First-principles data

H2O adsorbed on amorphous SiO2 with 4.1 F per nm², coverage 0.69 per nm², intact / RPA+rSE@PBEsol//r2SCAN+rVV10 (remark: not checked against measurements; one small patch, and a learned potential made the glass; the surface is metastable, as it has a lower form) / adsorbate binding energy Eb (more negative = stronger binding): -0.35 eV